DFT results

| Crystal | Symmetry | Case | Method | Remark | Result |
|---|---|---|---|---|---|
| NbMoSe4 | Pmmn | sheet, 4 layers | r2SCAN meta-GGA | - | calculated energy gap 0.0 eV |
| AlB5N6 | P-62m | - | PBE0@PBE | - | calculated energy gap 5.9 eV |
| BiSbTe3 | R3m | two-dimensional crystal, 1 ML | r2SCAN+D4 | - | calculated Eg^dir 1.191 eV |
| WMn2B4 | Immm | (010) surface plane, 7.7-Å-thick slab | DFT (PBEsol) | doubtful: it includes the strain energy of another functional's geometry | γ_surf 3.6 J/m^2 |
| W3S4Se2 | Cm | two-dimensional crystal, 2 monolayers | LAK | doubtful | conduction-band effective mass 0.35 m0 |
| beta-GaN | - | (110) surface plane, 6.4-Å-thick slab | DFT (PBE) | - | γ_surf 1.7 J/m^2 |
| Ti2TaNbC4 | P2/m | neutral missing Ti atom (VTi) (site 2 of 2), 32-atom host supercell | AM05 | - | mean density of states in a window of roughly ±0.4 eV centred on EF 0.275 states/eV per atom |
| Li4Zn4Sb3P | P-43m | - | DFT (PBEsol) | - | compression modulus 51 GPa |
| CoCu3 | Cmcm | - | DFT (PBE) | doubtful: it includes the strain energy of another functional's geometry | E_form 0.1 eV per atom |
| WMoSe4 | Pmma | - | PBE+D3(BJ) | - | V/N 20 A^3/atom |
| Al4TeSeS2 | - | neutral Te vacancy in a sheet, 32-atom cell | DFT (PBEsol) | doubtful | E_vac − E_CBM 4.1 eV |
| HfTa2Nb3N6 | Pm | neutral antisite Nb on the Ta sublattice (NbTa) (site 2 of 2), 24-atom host supercell | DFT (PBEsol) | - | mean outward relaxation of the nearest neighbours around the defect 0.014 Å; maximum atomic displacement in the host lattice 0.015 Å |
| FeB | Cmcm | Cr-for-Fe substitution (CrFe), 25% Cr doping | DFT (PBE) | - | mean density of states in a window of roughly ±0.4 eV centred on EF 0.699 states/eV per atom; spin polarisation near the Fermi level -13.19 %; total magnetic moment per cell 4.872 μ_B; max. atomic spin moment ms 1.501 μ_B |
| TaNb3S8 | P-3m1 | - | r2SCAN meta-GGA | - | mean density of states in a window of roughly ±0.4 eV centred on EF 0.498 states/eV per atom |
| AgSe | F-43m | (110) surface, 8.3 Å film | DFT (PBE) | - | calculated energy gap 0.0 eV |
| In2AlPSb2 | P3m1 | (11-20) surface plane, 6.5-Å-thick slab | DFT (PBEsol) | - | ionization potential 5.0 eV |
| NbVO5 | Cm | (010) surface plane, 7.4-Å-thick slab | PET-OMat-S+D3(BJ) (machine-learned potential) | - | γ_surf 0.6 J/m^2 |
| Fe2CoNi | P4/mmm | (110) surface, 3.6 Å film | MACE-MPA-0 (machine-learned potential) | - | γ_surf 2.1 J/m^2 |
| CdAlGaSe4 | I-4 | - | LAK | - | E_form -0.9 eV per atom |
| InSb2S4Cl | C2/m | two-dimensional crystal, 2 monolayers | DFT-LDA | - | E_vac − E_CBM 4.7 eV |
| GeSi3 | P2/m | neutral missing Si atom (VSi) (next to 4 Si), 32-atom host supercell | DFT (PBE) | doubtful | total magnetic moment per cell 0.113 μ_B; max. atomic spin moment ms 0.023 μ_B |
| InAlN2 | - | film with its surfaces parallel to the (010) planes, about 12 Å thick, orientation given in the ordered crystal's axes, with scandium in place of the outermost indium | r2SCAN meta-GGA | - | calculated Eg^dir 1.590 eV |
| TiSnS4 | P-3m1 | As-for-S substitution (AsS) (next to 3 Ti), doped at 1 in 16, biaxially strained by -1.2% in the (0001) plane | vdW-DF | - | calculated energy gap between occupied and unoccupied states 0.000 eV |
| MgZnO2 | Cmmm | (010) surface plane, 3.9-Å-thick slab | MACE-MPA-0 (machine-learned potential) | - | γ_surf 2.9 J/m^2 |